Relaxed structures from a DFT study of an Al vacancy near the interface of pseudomorphic Al0.25Ga0.75N on GaN(0001)

They can include metastable forms and reference structures, such as a clean host or a free molecule. Learned potentials proposed many of the starting structures, and made any amorphous part.

A periodic cell (Al19Ga140N160, charge +3), relaxed in r2SCAN:
319
Lattice="12.7344 0 0 0 11.0283 0 0 0 25.7721" pbc="T T T"
N 7.93 4.561 0.613
N 3.173 1.823 0.676
N 6.362 1.821 0.678
N 9.547 1.818 0.673
N 12.725 1.826 0.713
N 1.58 4.58 0.705
N 4.767 4.578 0.689
N 11.133 4.579 0.714
N 3.176 7.339 0.705
N 6.361 7.333 0.662
N 9.539 7.329 0.706
N 12.726 7.337 0.661
N 1.586 10.095 0.711
N 4.77 10.087 0.72
N 7.955 10.082 0.717
N 11.131 10.089 0.71
Ga 6.361 3.651 1.337
Ga 9.538 3.651 1.337
Ga 7.942 6.409 1.335
Ga 1.584 0.903 1.36
Ga 4.753 0.902 1.356
Ga 7.964 0.897 1.357
Ga 11.139 0.9 1.362
Ga 3.155 3.641 1.367
Ga 12.726 3.656 1.372
Ga 1.576 6.424 1.354
Ga 4.772 6.441 1.364
Ga 11.147 6.423 1.36
Ga 3.17 9.178 1.372
Ga 6.361 9.168 1.365
Ga 9.548 9.17 1.374
Ga 12.729 9.168 1.354
N 1.586 0.909 3.299
N 4.769 0.909 3.291
N 7.951 0.908 3.29
N 11.133 0.908 3.299
N 3.177 3.665 3.295
N 6.359 3.664 3.269
N 9.535 3.666 3.275
N 12.726 3.665 3.304
N 1.583 6.423 3.294
N 4.77 6.421 3.292
N 7.949 6.412 3.273
N 11.137 6.423 3.295
N 3.176 9.179 3.305
N 6.361 9.173 3.299
N 9.543 9.175 3.305
N 12.727 9.177 3.295
Ga 6.36 1.827 3.942
Ga 9.543 1.828 3.944
Ga 1.582 4.588 3.95
Ga 4.77 4.583 3.943
Ga 7.949 4.581 3.942
Ga 11.131 4.584 3.942
Ga 3.174 7.341 3.949
Ga 6.364 7.337 3.948
Ga 9.541 7.335 3.944
Ga 1.583 10.099 3.949
Ga 4.77 10.098 3.948
Ga 7.952 10.097 3.949
Ga 3.176 1.825 3.951
Ga 12.727 1.826 3.951
Ga 12.727 7.343 3.951
Ga 11.137 10.097 3.95
N 3.179 1.833 5.891
N 6.362 1.835 5.884
N 9.544 1.834 5.886
N 12.728 1.832 5.893
N 1.586 4.59 5.891
N 4.772 4.588 5.884
N 7.951 4.588 5.883
N 11.133 4.588 5.886
N 3.179 7.345 5.891
N 6.364 7.344 5.888
N 9.542 7.344 5.887
N 12.728 7.346 5.893
N 1.586 10.103 5.892
N 4.771 10.104 5.89
N 7.953 10.105 5.891
N 11.136 10.103 5.892
Ga 1.586 0.913 6.535
Ga 4.771 0.914 6.534
Ga 7.953 0.915 6.534
Ga 11.136 0.914 6.534
Ga 3.179 3.671 6.534
Ga 6.362 3.671 6.536
Ga 9.543 3.671 6.534
Ga 12.727 3.671 6.534
Ga 1.586 6.428 6.535
Ga 4.771 6.427 6.534
Ga 7.953 6.425 6.536
Ga 11.135 6.427 6.534
Ga 3.178 9.186 6.535
Ga 6.362 9.184 6.534
Ga 9.545 9.183 6.535
Ga 12.729 9.185 6.536
N 1.587 0.92 8.483
N 4.773 0.92 8.482
N 7.954 0.92 8.483
N 11.137 0.92 8.484
N 3.18 3.677 8.482
N 6.364 3.677 8.486
N 9.545 3.677 8.484
N 12.728 3.677 8.485
N 1.588 6.434 8.483
N 4.772 6.433 8.483
N 7.955 6.432 8.485
N 11.136 6.433 8.483
N 3.18 9.191 8.485
N 6.363 9.19 8.482
N 9.546 9.189 8.486
N 12.73 9.191 8.484
Ga 3.18 1.839 9.117
Ga 6.363 1.838 9.122
Ga 9.546 1.84 9.12
Ga 12.73 1.837 9.12
Ga 1.589 4.597 9.118
Ga 4.77 4.596 9.122
Ga 7.956 4.596 9.124
Ga 11.136 4.596 9.121
Ga 3.18 7.353 9.119
Ga 6.364 7.353 9.12
Ga 9.546 7.351 9.122
Ga 12.73 7.353 9.117
Ga 1.587 10.111 9.12
Ga 4.773 10.111 9.119
Ga 7.954 10.111 9.119
Ga 11.139 10.111 9.12
N 3.181 1.844 11.069
N 6.365 1.844 11.081
N 9.548 1.846 11.076
N 12.732 1.841 11.076
N 1.592 4.603 11.074
N 4.772 4.602 11.08
N 7.959 4.603 11.085
N 11.136 4.602 11.081
N 3.181 7.358 11.075
N 6.366 7.36 11.076
N 9.547 7.356 11.081
N 12.732 7.359 11.07
N 1.588 10.117 11.076
N 4.776 10.118 11.075
N 7.954 10.118 11.076
N 11.142 10.117 11.077
Ga 1.592 0.927 11.708
Ga 4.77 0.927 11.706
Ga 7.958 0.926 11.707
Ga 11.14 0.927 11.707
Ga -0.001 3.682 11.694
Ga 3.179 3.679 11.706
Ga 6.364 3.683 11.702
Ga 9.548 3.681 11.713
Ga 1.588 6.441 11.705
Ga 4.772 6.443 11.705
Ga 7.954 6.441 11.711
Ga 11.144 6.442 11.704
Ga -0.001 9.196 11.706
Ga 3.182 9.199 11.697
Ga 6.364 9.199 11.708
Ga 9.548 9.2 11.696
N 0 3.687 13.647
N 1.624 0.95 13.674
N 7.988 0.948 13.677
N 11.112 0.949 13.676
N 4.743 0.95 13.673
N 3.18 3.65 13.671
N 6.367 3.689 13.665
N 9.547 3.652 13.693
N 1.561 6.463 13.669
N 4.802 6.466 13.67
N 7.927 6.462 13.69
N 11.175 6.464 13.673
N 0.001 9.167 13.672
N 3.184 9.206 13.65
N 6.365 9.173 13.676
N 9.549 9.207 13.652
Ga 0.003 1.85 14.275
Al 3.184 1.85 14.27
Ga 6.364 1.843 14.272
Al 9.55 1.841 14.263
Ga 1.592 4.609 14.273
Ga 4.763 4.613 14.267
Ga 7.955 4.607 14.279
Ga 11.151 4.61 14.265
Al 0.004 7.366 14.262
Ga 3.179 7.369 14.274
Al 6.357 7.372 14.256
Ga 9.558 7.371 14.265
Ga 1.592 10.123 14.277
Ga 4.771 10.127 14.281
Ga 7.957 10.123 14.28
Ga 11.146 10.121 14.274
N 9.55 1.839 16.176
N 0.005 1.889 16.244
N 3.192 1.851 16.175
N 6.366 1.885 16.246
N 1.561 4.596 16.237
N 4.792 4.601 16.231
N 11.183 4.596 16.241
N 0.003 7.368 16.165
N 3.181 7.412 16.239
N 6.357 7.383 16.162
N 9.561 7.415 16.241
N 1.624 10.109 16.243
N 11.117 10.106 16.244
N 7.926 4.596 16.304
N 4.743 10.121 16.255
N 7.989 10.115 16.256
Ga 1.604 0.937 16.834
Ga 7.954 0.941 16.845
Ga 11.153 0.93 16.828
Al 0.013 3.69 16.826
Ga 3.175 3.686 16.834
Al 6.32 3.68 16.792
Ga 9.589 3.664 16.777
Ga 1.591 6.453 16.831
Ga 4.768 6.458 16.827
Ga 7.95 6.504 16.77
Ga 11.159 6.457 16.822
Ga 0.009 9.198 16.829
Al 3.183 9.211 16.834
Ga 6.359 9.214 16.833
Al 9.556 9.219 16.826
Ga 4.772 0.946 16.854
N 0 3.691 18.729
N 6.337 3.704 18.724
N 3.192 9.224 18.736
N 9.55 9.214 18.733
N 1.636 0.957 18.805
N 7.977 0.973 18.842
N 11.114 0.954 18.8
N 9.56 3.648 18.813
N 3.179 3.652 18.787
N 1.563 6.471 18.798
N 4.808 6.485 18.781
N 7.927 6.495 18.802
N 11.177 6.468 18.799
N 0.006 9.166 18.799
N 6.367 9.179 18.806
N 4.779 0.988 18.854
Ga 7.95 4.62 18.942
Al 9.56 1.836 19.384
Ga 0.013 1.859 19.384
Al 3.188 1.869 19.404
Ga 6.383 1.924 19.436
Ga 1.597 4.612 19.391
Ga 4.747 4.638 19.442
Ga 11.168 4.615 19.37
Al 0.011 7.369 19.391
Ga 3.184 7.386 19.395
Al 6.341 7.38 19.373
Ga 9.57 7.385 19.366
Ga 1.601 10.127 19.395
Ga 4.77 10.141 19.397
Ga 7.959 10.122 19.384
Ga 11.153 10.119 19.379
N 9.57 1.802 21.288
N 3.188 1.862 21.303
N 11.172 4.585 21.347
N 4.69 4.663 21.317
N 6.336 7.386 21.276
N 9.56 7.393 21.344
N 12.726 7.354 21.288
N 11.125 10.082 21.349
N 0.004 1.887 21.357
N 1.537 4.595 21.354
N 3.171 7.443 21.358
N 1.62 10.114 21.362
N 7.99 10.085 21.362
N 4.746 10.151 21.371
N 6.427 2.002 21.548
Ga 3.205 3.711 21.932
Ga 1.596 6.449 21.948
Ga 4.742 6.415 21.936
Ga 1.604 0.935 21.969
Ga 8.053 0.854 22.023
Ga 11.206 0.874 21.971
Ga 4.715 0.957 22.028
Al 0.043 3.677 21.961
Ga 11.169 6.444 21.977
Ga 7.923 6.797 22.044
Ga 0.022 9.178 21.965
Al 3.173 9.218 21.963
Ga 6.327 9.238 21.977
Al 9.582 9.216 21.964
Ga 9.841 3.479 22.061
N 6.799 3.211 22.187
N 6.654 3.318 23.451
N 9.556 9.151 23.85
N 1.62 0.935 23.924
N 8.029 0.863 23.944
N 11.112 0.916 23.918
N 3.165 3.612 23.912
N 9.581 3.6 23.919
N 12.722 3.657 23.851
N 1.551 6.44 23.914
N 7.907 6.422 23.889
N 11.178 6.434 23.92
N 4.798 6.452 23.912
N -0.001 9.138 23.919
N 6.361 9.122 23.924
N 3.171 9.188 23.857
N 4.705 0.895 23.956
Ga 6.357 1.659 24.544
Ga 0.001 1.825 24.548
Ga 1.545 4.589 24.537
Ga 7.998 4.573 24.454
Al 0.004 7.348 24.545
Ga 3.14 7.381 24.537
Ga 1.584 10.106 24.541
Ga 11.148 10.082 24.546
Al 3.162 1.82 24.568
Al 9.566 1.779 24.581
Ga 11.181 4.596 24.566
Ga 4.513 4.722 24.596
Al 6.334 7.337 24.564
Ga 9.585 7.341 24.558
Ga 7.974 10.034 24.562
Ga 4.747 10.061 24.562

A periodic cell (Al19Ga140N160, charge +3), relaxed in r2SCAN:
319
Lattice="12.7344 0 0 0 11.0283 0 0 0 25.7721" pbc="T T T"
N 6.383 1.879 0.612
N 9.567 1.849 0.674
N 0.013 1.852 0.712
N 3.196 1.852 0.658
N 1.604 4.607 0.704
N 4.79 4.612 0.686
N 7.971 4.609 0.679
N 11.162 4.61 0.721
N 0.013 7.365 0.663
N 3.196 7.372 0.703
N 6.376 7.372 0.675
N 9.566 7.371 0.721
N 1.604 10.123 0.706
N 4.787 10.132 0.707
N 7.971 10.123 0.716
N 11.152 10.12 0.711
Ga 4.786 0.948 1.333
Ga 7.975 0.942 1.337
Ga 6.387 3.693 1.337
Ga 1.604 0.929 1.356
Ga 11.157 0.927 1.363
Ga 0.014 3.686 1.373
Ga 3.179 3.673 1.362
Ga 9.573 3.682 1.358
Ga 1.595 6.452 1.353
Ga 4.792 6.475 1.366
Ga 7.966 6.46 1.357
Ga 11.166 6.453 1.363
Ga 0.011 9.194 1.354
Ga 3.188 9.21 1.367
Ga 6.377 9.203 1.365
Ga 9.569 9.206 1.377
N 1.603 0.931 3.294
N 4.789 0.938 3.272
N 7.96 0.937 3.275
N 11.148 0.93 3.299
N 0.009 3.686 3.306
N 3.193 3.686 3.29
N 6.374 3.688 3.27
N 9.556 3.687 3.291
N 1.599 6.446 3.293
N 4.784 6.444 3.294
N 7.963 6.443 3.292
N 11.152 6.446 3.301
N 0.008 9.2 3.295
N 3.193 9.203 3.3
N 6.373 9.201 3.298
N 9.556 9.204 3.308
Ga 3.194 1.847 3.945
Ga 9.556 1.848 3.945
Ga 6.374 1.853 3.942
Ga 1.599 4.609 3.949
Ga 4.784 4.605 3.942
Ga 7.965 4.606 3.942
Ga 11.15 4.607 3.948
Ga 3.188 7.364 3.948
Ga 9.558 7.362 3.949
Ga 1.597 10.12 3.947
Ga 4.783 10.126 3.943
Ga 7.964 10.126 3.945
Ga 0.009 1.847 3.95
Ga 0.008 7.364 3.952
Ga 6.376 7.364 3.952
Ga 11.152 10.119 3.951
N 0.003 1.844 5.892
N 3.189 1.845 5.886
N 6.37 1.848 5.883
N 9.551 1.845 5.887
N 1.597 4.602 5.89
N 4.781 4.601 5.884
N 7.96 4.601 5.885
N 11.144 4.601 5.891
N 0.003 7.359 5.893
N 3.188 7.36 5.89
N 6.37 7.36 5.891
N 9.552 7.359 5.892
N 1.595 10.117 5.89
N 4.779 10.121 5.886
N 7.961 10.12 5.888
N 11.146 10.116 5.893
Ga 1.595 0.925 6.534
Ga 4.779 0.927 6.535
Ga 7.96 0.927 6.535
Ga 11.144 0.926 6.534
Ga 0.002 3.683 6.534
Ga 3.187 3.683 6.533
Ga 6.37 3.683 6.536
Ga 9.552 3.682 6.534
Ga 1.595 6.44 6.535
Ga 4.778 6.439 6.533
Ga 7.961 6.439 6.535
Ga 11.144 6.44 6.535
Ga 0.003 9.197 6.536
Ga 3.187 9.199 6.534
Ga 6.369 9.2 6.533
Ga 9.552 9.198 6.535
N 1.591 0.923 8.483
N 4.775 0.923 8.483
N 7.955 0.923 8.485
N 11.139 0.922 8.484
N 3.183 3.679 8.482
N 6.365 3.678 8.486
N 9.547 3.678 8.483
N 12.732 3.679 8.485
N 1.59 6.436 8.483
N 4.774 6.435 8.482
N 7.957 6.434 8.483
N 11.14 6.436 8.483
N 3.183 9.194 8.484
N 6.365 9.194 8.483
N 9.547 9.193 8.486
N 12.732 9.193 8.484
Ga 3.182 1.84 9.118
Ga 6.365 1.839 9.124
Ga 9.548 1.84 9.121
Ga 12.731 1.84 9.119
Ga 1.59 4.598 9.118
Ga 4.772 4.598 9.122
Ga 7.957 4.598 9.123
Ga 11.138 4.598 9.12
Ga 3.181 7.353 9.118
Ga 6.365 7.354 9.116
Ga 9.548 7.353 9.12
Ga 12.731 7.354 9.118
Ga 1.588 10.112 9.118
Ga 4.775 10.113 9.121
Ga 7.956 10.113 9.123
Ga 11.141 10.112 9.12
N 3.179 1.835 11.074
N 6.362 1.834 11.085
N 9.543 1.836 11.077
N 12.726 1.834 11.075
N 1.586 4.595 11.074
N 4.768 4.595 11.079
N 7.953 4.594 11.081
N 11.132 4.595 11.076
N 3.177 7.348 11.074
N 9.544 7.347 11.077
N 12.726 7.35 11.071
N 6.362 7.351 11.07
N 1.582 10.108 11.074
N 4.772 10.11 11.08
N 7.951 10.11 11.083
N 11.137 10.108 11.077
Ga 1.584 0.917 11.703
Ga 4.767 0.918 11.71
Ga 7.954 0.918 11.714
Ga 11.134 0.917 11.708
Ga 3.174 3.674 11.703
Ga 6.36 3.674 11.702
Ga 9.545 3.673 11.708
Ga 12.726 3.675 11.695
Ga 1.582 6.432 11.705
Ga 4.77 6.435 11.705
Ga 7.951 6.433 11.707
Ga 11.136 6.432 11.71
Ga 3.174 9.187 11.692
Ga 6.361 9.184 11.706
Ga 9.546 9.186 11.698
Ga 12.727 9.185 11.706
N 12.719 3.671 13.649
N 3.17 9.184 13.646
N 1.608 0.93 13.669
N 4.736 0.931 13.688
N 7.978 0.931 13.695
N 11.1 0.929 13.676
N 3.169 3.636 13.668
N 9.54 3.635 13.677
N 6.356 3.669 13.665
N 1.548 6.446 13.669
N 4.796 6.449 13.671
N 7.918 6.444 13.675
N 11.16 6.444 13.678
N 6.358 9.144 13.677
N 12.722 9.148 13.673
N 9.541 9.179 13.654
Al 3.163 1.836 14.253
Ga 6.355 1.834 14.279
Al 9.547 1.837 14.264
Ga 12.722 1.833 14.272
Ga 1.575 4.592 14.272
Ga 4.754 4.596 14.266
Ga 7.954 4.593 14.273
Ga 11.131 4.59 14.281
Ga 3.169 7.345 14.272
Al 6.359 7.34 14.269
Ga 9.539 7.341 14.284
Al 12.722 7.346 14.265
Ga 1.578 10.103 14.272
Ga 4.763 10.091 14.264
Ga 7.95 10.092 14.27
Ga 11.133 10.101 14.277
N 3.157 1.832 16.157
N 9.547 1.838 16.177
N 12.718 1.866 16.241
N 1.539 4.57 16.236
N 4.779 4.578 16.231
N 7.917 4.572 16.246
N 6.362 7.335 16.177
N 12.718 7.342 16.168
N 3.165 7.378 16.237
N 1.607 10.083 16.239
N 4.73 10.066 16.24
N 7.98 10.07 16.248
N 11.096 10.079 16.247
N 6.351 1.865 16.304
N 11.151 4.566 16.254
N 9.531 7.369 16.259
Ga 1.573 0.91 16.824
Ga 4.711 0.887 16.768
Ga 7.989 0.89 16.779
Ga 11.134 0.907 16.829
Ga 3.159 3.669 16.824
Al 6.341 3.713 16.792
Ga 9.532 3.67 16.846
Al 12.718 3.669 16.827
Ga 1.57 6.426 16.83
Ga 4.759 6.435 16.834
Ga 11.138 6.427 16.836
Al 3.158 9.171 16.824
Ga 6.354 9.161 16.829
Al 9.545 9.168 16.835
Ga 12.722 9.171 16.829
Ga 7.94 6.418 16.856
N 6.327 3.686 18.724
N 12.708 3.667 18.728
N 3.166 9.182 18.727
N 9.534 9.164 18.742
N 1.607 0.927 18.794
N 4.709 0.911 18.799
N 7.986 0.917 18.818
N 11.091 0.922 18.801
N 3.156 3.624 18.778
N 9.51 3.632 18.842
N 1.543 6.442 18.797
N 11.16 6.441 18.807
N 4.795 6.452 18.788
N 6.358 9.133 18.808
N 12.722 9.141 18.799
Ga 6.34 1.831 18.943
N 7.905 6.395 18.858
Al 3.15 1.845 19.368
Al 9.553 1.831 19.386
Ga 12.72 1.839 19.374
Ga 7.893 4.533 19.438
Ga 1.568 4.585 19.391
Ga 4.725 4.599 19.44
Ga 11.134 4.588 19.388
Ga 3.167 7.342 19.39
Al 6.345 7.325 19.405
Ga 9.536 7.324 19.402
Al 12.724 7.342 19.394
Ga 1.579 10.098 19.386
Ga 4.753 10.07 19.366
Ga 7.952 10.07 19.377
Ga 11.13 10.087 19.387
N 9.578 1.833 21.289
N 3.154 1.854 21.27
N 12.722 1.883 21.346
N 4.681 4.644 21.315
N 6.358 7.346 21.306
N 12.72 7.347 21.291
N 4.742 10.076 21.346
N 1.522 4.572 21.354
N 11.161 4.575 21.359
N 9.523 7.337 21.373
N 3.16 7.406 21.354
N 1.614 10.101 21.358
N 7.987 10.063 21.355
N 11.1 10.07 21.359
N 7.837 4.462 21.551
Ga 3.194 3.716 21.933
Ga 1.579 6.428 21.949
Ga 4.754 6.405 21.932
Ga 4.447 0.766 22.041
Ga 1.545 0.923 21.962
Ga 11.198 0.886 21.971
Ga 9.65 3.626 22.025
Al 0 3.679 21.962
Ga 11.154 6.431 21.977
Ga 7.912 6.461 22.029
Al 9.575 9.13 21.968
Ga 0.002 9.167 21.965
Al 3.142 9.161 21.958
Ga 6.356 9.162 21.985
Ga 8.277 0.747 22.065
N 6.973 3.54 22.188
N 6.809 3.611 23.455
N 3.196 9.223 23.849
N 8.037 0.923 23.92
N 11.128 0.942 23.918
N 1.645 0.956 23.913
N 4.757 0.969 23.888
N 3.189 3.645 23.908
N 9.624 3.637 23.946
N 0.016 3.676 23.855
N 1.569 6.465 23.915
N 4.823 6.485 23.911
N 11.194 6.463 23.928
N 0.013 9.162 23.919
N 6.374 9.162 23.927
N 9.567 9.202 23.854
N 7.947 6.508 23.957
Ga 6.404 1.813 24.453
Ga 0.017 1.853 24.548
Ga 1.563 4.615 24.537
Ga 8.105 4.69 24.545
Al 0.015 7.368 24.546
Ga 3.164 7.403 24.535
Ga 1.597 10.125 24.54
Ga 11.16 10.112 24.546
Al 9.606 1.85 24.581
Al 3.174 1.869 24.559
Ga 11.206 4.618 24.563
Ga 4.546 4.756 24.591
Al 6.374 7.37 24.57
Ga 9.595 7.388 24.561
Ga 4.785 10.092 24.559
Ga 7.981 10.068 24.569

A periodic cell (Al19Ga140N160, charge +4, net moment 1 μB), relaxed in r2SCAN:
319
Lattice="12.7344 0 0 0 11.0283 0 0 0 25.7721" pbc="T T T"
N 4.804 4.563 0.613
N 0.007 1.826 0.712
N 3.186 1.819 0.671
N 6.372 1.823 0.677
N 9.56 1.824 0.679
N 1.6 4.58 0.713
N 7.969 4.581 0.701
N 11.152 4.58 0.709
N 0.006 7.337 0.662
N 3.193 7.33 0.707
N 6.372 7.334 0.666
N 9.556 7.34 0.709
N 1.601 10.09 0.709
N 4.777 10.085 0.716
N 7.963 10.087 0.722
N 11.146 10.095 0.711
Ga 3.193 3.65 1.344
Ga 6.37 3.651 1.345
Ga 4.789 6.412 1.344
Ga 1.594 0.901 1.367
Ga 4.768 0.899 1.362
Ga 7.979 0.902 1.365
Ga 11.15 0.902 1.368
Ga 9.582 3.638 1.382
Ga 0.009 3.655 1.38
Ga 1.585 6.424 1.367
Ga 7.959 6.447 1.38
Ga 11.159 6.425 1.365
Ga 0.004 9.169 1.36
Ga 3.184 9.173 1.38
Ga 6.37 9.171 1.373
Ga 9.563 9.18 1.381
N 1.599 0.909 3.299
N 4.782 0.909 3.291
N 7.963 0.91 3.294
N 11.146 0.91 3.302
N 0.007 3.666 3.307
N 3.198 3.667 3.276
N 6.373 3.665 3.272
N 9.556 3.665 3.303
N 1.595 6.424 3.297
N 4.783 6.412 3.276
N 7.962 6.422 3.3
N 11.149 6.424 3.298
N 0.005 9.178 3.297
N 3.189 9.176 3.306
N 6.37 9.174 3.302
N 9.556 9.179 3.309
Ga 3.189 1.829 3.95
Ga 6.372 1.828 3.949
Ga 1.602 4.585 3.949
Ga 4.783 4.582 3.948
Ga 3.19 7.337 3.95
Ga 0.006 1.826 3.957
Ga 9.556 1.824 3.959
Ga 7.963 4.583 3.952
Ga 11.151 4.589 3.959
Ga 0.006 7.344 3.958
Ga 6.367 7.339 3.956
Ga 9.559 7.343 3.959
Ga 1.595 10.098 3.955
Ga 4.78 10.098 3.955
Ga 7.962 10.098 3.956
Ga 11.15 10.099 3.956
N 0.004 1.833 5.896
N 3.188 1.835 5.889
N 6.37 1.836 5.888
N 9.553 1.833 5.896
N 1.599 4.589 5.889
N 4.781 4.589 5.886
N 7.96 4.589 5.889
N 11.146 4.59 5.896
N 0.005 7.346 5.896
N 3.191 7.344 5.89
N 6.369 7.345 5.893
N 9.553 7.346 5.896
N 1.596 10.104 5.895
N 4.779 10.106 5.894
N 7.961 10.105 5.894
N 11.147 10.104 5.895
Ga 1.597 0.914 6.538
Ga 4.779 0.916 6.538
Ga 7.96 0.915 6.539
Ga 11.147 0.914 6.54
Ga 0.006 3.671 6.539
Ga 3.189 3.671 6.538
Ga 6.37 3.671 6.541
Ga 9.553 3.672 6.539
Ga 1.597 6.427 6.537
Ga 4.778 6.426 6.541
Ga 7.961 6.427 6.54
Ga 11.146 6.429 6.541
Ga 0.004 9.186 6.54
Ga 3.187 9.184 6.538
Ga 6.37 9.185 6.539
Ga 9.554 9.186 6.54
N 1.595 0.92 8.486
N 4.777 0.921 8.486
N 7.958 0.92 8.486
N 11.144 0.92 8.486
N 0.003 3.677 8.489
N 3.187 3.677 8.487
N 6.368 3.677 8.491
N 9.551 3.678 8.486
N 1.595 6.433 8.486
N 4.777 6.431 8.489
N 7.959 6.433 8.488
N 11.144 6.434 8.487
N 0.002 9.191 8.487
N 3.186 9.189 8.488
N 6.368 9.19 8.486
N 9.552 9.191 8.488
Ga 0.002 1.837 9.12
Ga 3.185 1.84 9.121
Ga 6.368 1.838 9.124
Ga 9.552 1.839 9.119
Ga 1.596 4.596 9.123
Ga 4.776 4.596 9.126
Ga 7.961 4.596 9.125
Ga 11.143 4.597 9.12
Ga 0.002 7.354 9.118
Ga 3.186 7.352 9.123
Ga 6.368 7.353 9.122
Ga 9.552 7.353 9.121
Ga 1.592 10.111 9.121
Ga 4.778 10.111 9.12
Ga 7.959 10.111 9.121
Ga 11.145 10.111 9.121
N -0.001 1.841 11.078
N 3.183 1.846 11.079
N 6.367 1.844 11.085
N 9.55 1.844 11.073
N 1.596 4.601 11.083
N 4.773 4.602 11.089
N 7.96 4.602 11.085
N 11.14 4.602 11.077
N 0 7.359 11.072
N 3.185 7.356 11.084
N 6.365 7.359 11.08
N 9.55 7.357 11.078
N 1.589 10.117 11.078
N 4.777 10.118 11.078
N 7.956 10.118 11.078
N 11.144 10.117 11.078
Ga 1.591 0.926 11.705
Ga 4.773 0.926 11.705
Ga 7.962 0.926 11.704
Ga 11.14 0.926 11.705
Ga 3.183 3.68 11.711
Ga 6.367 3.683 11.701
Ga 9.552 3.679 11.704
Ga 12.732 3.681 11.691
Ga 1.588 6.442 11.701
Ga 4.777 6.441 11.709
Ga 7.959 6.442 11.704
Ga 11.143 6.441 11.702
Ga 3.183 9.2 11.693
Ga 6.367 9.199 11.705
Ga 9.55 9.199 11.694
Ga 12.733 9.195 11.704
N 12.73 3.686 13.648
N 1.618 0.948 13.676
N 4.743 0.947 13.678
N 7.987 0.949 13.675
N 11.107 0.949 13.676
N 9.55 3.649 13.675
N 3.184 3.652 13.696
N 6.363 3.689 13.672
N 1.556 6.463 13.673
N 4.804 6.461 13.694
N 7.929 6.465 13.675
N 11.171 6.463 13.671
N 3.182 9.206 13.652
N 6.366 9.173 13.677
N 9.547 9.206 13.651
N 12.73 9.167 13.673
Al 6.373 7.373 14.25
Al 3.18 1.839 14.257
Ga 6.367 1.84 14.265
Al 9.548 1.847 14.264
Ga 12.728 1.848 14.269
Ga 1.579 4.61 14.258
Ga 4.773 4.607 14.272
Ga 7.968 4.612 14.261
Ga 11.141 4.609 14.265
Ga 3.171 7.371 14.258
Ga 9.554 7.37 14.266
Al 12.728 7.366 14.257
Ga 1.584 10.121 14.268
Ga 4.773 10.122 14.273
Ga 7.96 10.126 14.274
Ga 11.14 10.123 14.271
N 3.18 1.836 16.174
N 9.54 1.849 16.176
N 6.364 1.882 16.247
N 12.726 1.888 16.243
N 1.546 4.595 16.239
N 7.939 4.6 16.239
N 11.171 4.596 16.238
N 3.168 7.414 16.239
N 6.374 7.384 16.161
N 9.552 7.412 16.239
N 12.729 7.367 16.164
N 1.613 10.105 16.242
N 11.107 10.108 16.243
N 4.802 4.595 16.316
N 4.741 10.113 16.255
N 7.987 10.119 16.255
Ga 1.577 0.927 16.821
Ga 4.773 0.937 16.833
Ga 7.959 0.942 16.843
Ga 11.13 0.934 16.826
Ga 3.134 3.659 16.765
Al 6.406 3.675 16.774
Ga 9.562 3.682 16.812
Al 12.719 3.687 16.818
Ga 1.572 6.456 16.814
Ga 4.777 6.508 16.759
Ga 7.963 6.464 16.805
Ga 11.143 6.454 16.82
Al 3.172 9.219 16.819
Ga 6.37 9.216 16.824
Al 9.549 9.213 16.825
Ga 12.723 9.198 16.821
N 6.389 3.7 18.728
N 12.73 3.689 18.727
N 3.179 9.213 18.73
N 9.539 9.222 18.733
N 1.615 0.952 18.797
N 4.75 0.97 18.837
N 11.094 0.956 18.803
N 3.166 3.644 18.808
N 9.553 3.65 18.787
N 1.554 6.466 18.796
N 4.803 6.496 18.8
N 7.925 6.485 18.78
N 11.168 6.47 18.795
N 6.364 9.177 18.804
N 12.724 9.165 18.796
N 7.953 0.984 18.851
Ga 4.766 4.624 18.912
Ga 7.977 4.632 19.331
Al 3.168 1.834 19.377
Ga 6.344 1.906 19.415
Al 9.544 1.859 19.395
Ga 12.719 1.855 19.378
Ga 1.563 4.615 19.362
Ga 11.143 4.613 19.372
Ga 3.158 7.385 19.358
Al 6.383 7.381 19.364
Ga 9.555 7.389 19.376
Al 12.723 7.369 19.384
Ga 1.577 10.118 19.372
Ga 4.769 10.119 19.375
Ga 7.96 10.136 19.388
Ga 11.133 10.125 19.386
N 3.162 1.805 21.282
N 9.54 1.852 21.301
N 1.55 4.585 21.343
N 11.183 4.597 21.348
N 8.18 4.739 21.259
N 0.004 7.351 21.284
N 3.166 7.396 21.339
N 6.388 7.378 21.274
N 1.604 10.083 21.345
N 12.723 1.885 21.353
N 9.561 7.431 21.351
N 4.739 10.083 21.356
N 7.985 10.14 21.366
N 11.11 10.105 21.356
N 6.318 2.005 21.533
Ga 4.666 0.848 22.021
Ga 1.525 0.873 21.97
Ga 8.019 0.935 22.034
Ga 11.136 0.919 21.97
Ga 9.601 3.656 21.969
Al 12.693 3.673 21.959
Ga 1.562 6.444 21.977
Ga 7.981 6.502 21.971
Ga 11.147 6.453 21.957
Ga 4.792 6.803 22.05
Al 3.143 9.217 21.962
Ga 6.395 9.246 21.979
Al 9.56 9.22 21.963
Ga 12.713 9.176 21.965
Ga 2.877 3.477 22.06
N 5.951 3.198 22.167
N 6.097 3.322 23.425
N 0.009 3.658 23.847
N 3.177 9.155 23.846
N 1.622 0.919 23.914
N 4.707 0.87 23.936
N 11.111 0.935 23.921
N 3.158 3.603 23.913
N 9.564 3.611 23.916
N 1.554 6.435 23.918
N 4.825 6.427 23.89
N 7.93 6.45 23.914
N 11.181 6.44 23.915
N 6.37 9.121 23.921
N 12.732 9.139 23.916
N 9.56 9.185 23.853
N 8.028 0.892 23.955
Ga 6.377 1.657 24.549
Ga 4.726 4.584 24.464
Ga 1.584 10.085 24.549
Ga 11.15 10.105 24.547
Al 3.166 1.782 24.582
Al 9.571 1.811 24.581
Ga 12.733 1.825 24.552
Ga 1.552 4.598 24.57
Ga 11.199 4.592 24.552
Ga 8.235 4.731 24.627
Ga 3.141 7.347 24.565
Al 6.391 7.342 24.576
Ga 9.601 7.388 24.552
Al 12.731 7.35 24.551
Ga 4.756 10.036 24.566
Ga 7.984 10.057 24.57
